With transition-state theory on optB88-vdW//r2SCAN+rVV10, we obtain for the reaction O-H* + MoO2Cl2 → O-MoO2Cl* + HCl at a full inhibitor layer of hexamethyldisilazane (bound by SiMe3(NHSiMe3) + H* → SiC3H9* + SiC3H11N; 2.8 per nm²) on amorphous SiO$_2$ with 4.1 OH per 100 Å² of surface (1.45 nm² periodic slab, gas held at 10 Pa) (remark: not checked against measurements; one patch of a glass that a learned potential made; the slab has a lower form; with estimated vibrations) a k$_B$ T² d ln k/dT for the reaction from the adsorbed state at 400 °C of 1.13 eV, a decadic logarithm of the rate coefficient in s⁻¹ for reaction out of the adsorbed state at 400 °C of 3.0, a log10 of the reverse rate constant in s⁻¹ at 400 °C of 8.0 and a log10 of the reaction probability at 400 °C of -10.5.